{"compound": "RhIr3Si2", "space_group": "Pmc21, orthorhombic", "method": "r2SCAN", "cell volume per atom [A^3/atom]": 13.4}
{"compound": "Ca2NiAsO6", "space_group": "P21/m, monoclinic", "method": "r2SCAN+U", "cell volume per atom [A^3/atom]": 10.6}
{"compound": "Cs2LiNpBr6", "space_group": "Fm-3m, cubic", "method": "r2SCAN+rVV10", "cell volume per atom [A^3/atom]": 34.4}
{"compound": "TaNb2Rh", "space_group": "Ama2, orthorhombic", "method": "r2SCAN", "cell volume per atom [A^3/atom]": 17.0}
{"compound": "Pd2ZrIn", "space_group": "P63/mmc, hexagonal", "method": "r2SCAN", "cell volume per atom [A^3/atom]": 18.6}
{"compound": "PdPt5As", "space_group": "P4/mmm, tetragonal", "method": "r2SCAN", "cell volume per atom [A^3/atom]": 15.9}
{"compound": "Tl8Pb", "space_group": "I4/mmm", "method": "r2SCAN", "cell volume per atom [A^3/atom]": 30.3}
{"compound": "BaNi3Au2", "space_group": "P6/mmm, hexagonal", "method": "r2SCAN", "cell volume per atom [A^3/atom]": 18.0}
{"compound": "Gd2H2Br3Cl", "space_group": "P3m1, trigonal", "method": "r2SCAN+rVV10", "cell volume per atom [A^3/atom]": 21.9}
{"compound": "La6CoIrIn2", "space_group": "I4/mmm, tetragonal", "method": "r2SCAN", "cell volume per atom [A^3/atom]": 32.3}
{"compound": "Tl2TeSe4", "space_group": "C2/m", "method": "r2SCAN+rVV10", "cell volume per atom [A^3/atom]": 29.1}
{"compound": "CdCr4Se8", "space_group": "F-43m, cubic", "method": "r2SCAN", "cell volume per atom [A^3/atom]": 22.4}